orthorhombic RuIr3 in Pmmm / GGA-PBEsol / density of states within about 0.2 eV of the Fermi level 0.868 states/eV per atom / mean Fermi velocity 5.987 10⁵ m/s / Drude plasma energy (mean over directions) 9.747 eV / resistivity times mean free path, ρλ (mean over directions) 4.093 10⁻¹⁶ Ω m²
rhombohedral Ta2Ti3Mn in R-3m / GGA-PBEsol / density of states within about 0.2 eV of the Fermi level 0.843 states/eV per atom / shear modulus (Hill average) 69.84 GPa / Young's modulus (Hill average) 184.6 GPa / elastic constant C11 259.4 GPa / elastic constant C12 103.4 GPa / elastic constant C13 135.8 GPa
monoclinic Zr2P2O in C2/m, -3% biaxial strain in (100), no Poisson relaxation / vdW-DF-cx (remark: doubtful: the result may owe much to the strain of another method's geometry) / density of states within about 0.2 eV of the Fermi level 0.163 states/eV per atom
infinite-layer CaCuO2, +3% equibiaxial strain in (100) / HSE / density of states within about 0.2 eV of the Fermi level 0.141 states/eV per atom / energy relative to the unstrained cell 12.07 meV/atom / mean in-plane stress, positive in tension 5.268 GPa
rhombohedral YC in R-3m / r2SCAN+rVV10 / density of states within about 0.2 eV of the Fermi level 0.394 states/eV per atom / mean Fermi velocity 3.393 10⁵ m/s
cubic ZrPtIn in F-43m / MS2 / density of states within about 0.2 eV of the Fermi level 1.919 states/eV per atom / mean Fermi velocity 1.610 10⁵ m/s
rhombohedral SrCaAuGa in R3m, at the lattice parameters of SrCaRhGa / r²SCAN / density of states within about 0.2 eV of the Fermi level 0.799 states/eV per atom / mean Fermi velocity 3.831 10⁵ m/s / Drude plasma energy (mean over directions) 4.055 eV / Drude plasma energy (in the basal plane) 4.546 eV / Drude plasma energy (along c) 2.830 eV / resistivity times mean free path, ρλ (mean over directions) 16.93 10⁻¹⁶ Ω m²
tetragonal WFe3Si2 in P4/mmm, +1.5% axial strain along [100] at fixed cross-section / HSE / density of states within about 0.2 eV of the Fermi level 0.263 states/eV per atom / energy relative to the unstrained cell 3.948 meV/atom / uniaxial stress, positive in tension 7.913 GPa
cubic Pt6AuAs in Fm-3m, at the lattice parameters of Pt6AuSb / LDA / density of states within about 0.2 eV of the Fermi level 1.001 states/eV per atom
hexagonal HgScAu2Si2 in P-6m2, +4.5% biaxial strain in (0001), no Poisson relaxation / r2SCAN+SOC / density of states within about 0.2 eV of the Fermi level 0.298 states/eV per atom / energy relative to the unstrained cell 49.82 meV/atom / mean in-plane stress, positive in tension 7.958 GPa
tetragonal VPd2Pt in P4/mmm, -1.6% equibiaxial strain in (100) / r²SCAN / density of states within about 0.2 eV of the Fermi level 0.849 states/eV per atom / mean Fermi velocity 2.928 10⁵ m/s / spin polarisation near the Fermi level 69.11 % / largest spin moment on one atom 1.690 μB / energy relative to the unstrained cell 7.175 meV/atom / mean in-plane stress, positive in tension -4.937 GPa
AuAg in Pmmn / LDA / density of states within about 0.2 eV of the Fermi level 0.244 states/eV per atom / mean Fermi velocity 11.82 10⁵ m/s
tetragonal TaNi6Sn in P4/mmm / r²SCAN / density of states within about 0.2 eV of the Fermi level 0.551 states/eV per atom
tetragonal Rh4CuAl5 in P4/mmm / revTPSS / density of states within about 0.2 eV of the Fermi level 0.237 states/eV per atom
rhombohedral In2Al3N4Sb in R3m / TASK / density of states within about 0.2 eV of the Fermi level 0.089 states/eV per atom
WV3N4 in Pmm2, on the lattice of WMo3N4 / mBEEF / density of states within about 0.2 eV of the Fermi level 0.431 states/eV per atom
cubic Mg3Ga in Pm-3m / r²SCAN / density of states within about 0.2 eV of the Fermi level 0.362 states/eV per atom / mean Fermi velocity 10.47 10⁵ m/s / shear modulus (Hill average) 26.33 GPa / Young's modulus (Hill average) 66.80 GPa / elastic constant C11 77.03 GPa / elastic constant C12 33.68 GPa
rhombohedral Ga2Al3P2N3 in R3m / LDA / density of states within about 0.2 eV of the Fermi level 0.074 states/eV per atom
orthorhombic SrCaAg2Zn2Si4 in C222 / GGA-PBEsol / density of states within about 0.2 eV of the Fermi level 0.236 states/eV per atom / shear modulus (Hill average) 52.00 GPa / Young's modulus (Hill average) 128.7 GPa / Poisson's ratio (Hill average) 0.237 / longitudinal speed of sound in a polycrystal 5.353 km/s / transverse speed of sound in a polycrystal 3.141 km/s
orthorhombic LaYPt2 in Amm2, -0.8% equibiaxial strain in (001) / r²SCAN / density of states within about 0.2 eV of the Fermi level 0.668 states/eV per atom / mean Fermi velocity 4.818 10⁵ m/s / energy relative to the unstrained cell 1.271 meV/atom / mean in-plane stress, positive in tension -1.053 GPa
hexagonal MoAs in P-6m2, -3% [0001] uniaxial strain / rSCAN / density of states within about 0.2 eV of the Fermi level 0.495 states/eV per atom / mean Fermi velocity 5.033 10⁵ m/s / energy relative to the unstrained cell 15.30 meV/atom / uniaxial stress, positive in tension -10.11 GPa
Cu5Bi in C2/m / mTASK / density of states within about 0.2 eV of the Fermi level 0.257 states/eV per atom
monoclinic Pd4Au in C2/m / PBEsol+SOC / density of states within about 0.2 eV of the Fermi level 1.719 states/eV per atom
NiAs-type AlAs, -1% [0001] uniaxial strain / GGA-PBEsol / density of states within about 0.2 eV of the Fermi level 0.188 states/eV per atom / mean Fermi velocity 7.044 10⁵ m/s / energy relative to the unstrained cell 0.439 meV/atom / uniaxial stress, positive in tension -0.863 GPa